Computed values

Pt4Ag2InGa in P4/mmm, 1 + 1 superlattice by MACE-MPA-0 (machine-learned potential) => cell volume per atom 16.5 Å^3/atom